InGaAlAs3 (space group P3m1), (11-20) surface, 4.2 Å film
functional: DFT (LDA)
remark: doubtful: it includes the strain energy of another functional's geometry
surface energy: 0.64 J/m²

D1a Ni$_{4}$W
functional: DFT-PBE
lattice constant a: 5.745 Å
lattice constant c: 3.555 Å
density: 11.85 g/cm³
mean distance to the nearest neighbour: 2.539 Å
shortest distance between two atoms: 2.538 Å
expt.: a = 5.73, c = 3.533 Å (β, D1a MoNi4-type)

NbSTe (space group R3m), sheet, 2 layers
functional: optB86b-vdW
density of states within about 0.2 eV of the Fermi level: 1.052 states/eV per atom

CrKSbAsS$_{7}$ (space group P1)
functional: DFT-PBEsol
mean distance from Sb to its 4 nearest neighbours: 2.408 Å